Computed values

Task: estimate the DFT (PBE) result for FeCrB8 in P2/m (+3% uniaxial strain along [100]).
Answer: density of states within about 0.2 eV of the Fermi level 0.246 states/eV per atom

Q: What does r2SCAN+D3(BJ) give for GeSn2N4 in P2_1/m (+1.8% shear strain between [100] and [010])?
A: The energy relative to the unstrained cell is 0.538 meV/atom and the shear stress is 0.636 GPa.

Q: What does DFT (PBEsol) give for ordered HgS0.5Se0.5 in P6_3mc (remark: doubtful)?
A: The energy of formation is -0.22 eV/atom.

Task: estimate the PET-OMat-S (machine-learned potential) result for TaNbC2 in P-6m2.
Answer: shear modulus (Hill average) 105.5 GPa, Young's modulus (Hill average) 280.2 GPa, elastic constant C11 440.6 GPa, elastic constant C12 179.7 GPa, elastic constant C13 151.6 GPa and elastic constant C33 618.9 GPa

Q: What does DFT (PBEsol) give for CaBaOS in Cmcm?
A: The lowest optical phonon at the zone centre (negative if imaginary) is -96.06 cm⁻¹, the mean electronic relative permittivity is 4.767 and the long-wavelength refractive index (mean over directions) is 2.183.

Task: estimate the HSE06@PBE result for AgNb2LiO6 in R32 (+1% uniaxial strain along [0001]).
Answer: calculated smallest direct gap 3.343 eV

Q: What does DFT (PBE) give for PbEuTe2 in R-3m (+0.8% uniaxial strain along [0001])?
A: The largest spin moment on one atom is 6.639 μB, the energy relative to the unstrained cell is 0.202 meV/atom and the uniaxial stress, positive in tension is 0.276 GPa.

Q: What does DFT (PBE) give for InGa3AlP5 in Imm2?
A: The calculated smallest direct gap is 1.401 eV.

Task: estimate the DFT-LDA result for VInAs2I2 in Cm (remark: doubtful: it includes the strain energy of another functional's geometry).
Answer: energy of formation -0.28 eV/atom

Q: What does DFT (r2SCAN) give for Pb4HgPd in I422 (-2% uniaxial strain along [001])?
A: The mean transverse strain is 0.853 %.

Task: estimate the DFT (PBE) result for PdMn2 in P-3m1 (remark: not the ground state; without LO-TO splitting).
Answer: top optical phonon 253 cm-1

Q: What does DFT (r2SCAN) give for PtFe in R-3m (no spin) (remark: doubtful: it includes the strain energy of another functional's geometry)?
A: The energy relative to the ferromagnetic start is 1395 meV per Fe atom.

Task: estimate the MACE-MPA-0 (machine-learned potential) result for ordered InP0.2As0.8 in Cm.
Answer: energy of formation -0.24 eV/atom

Task: estimate the BLYP result for A15 SnV3 in Pm-3n (+0.5% biaxial strain in the (001) plane).
Answer: density of states within about 0.2 eV of the Fermi level 1.502 states/eV per atom

Task: estimate the DFT (r2SCAN) result for ordered Cd0.5Hg0.5S0.5Te0.5 in R3m (+3% biaxial strain in the (0001) plane) (remark: without LO-TO splitting).
Answer: top optical phonon 252 cm-1

Q: What does revTPSS give for TaSbSe5 in I4mm?
A: The density of states within about 0.2 eV of the Fermi level is 0.449 states/eV per atom.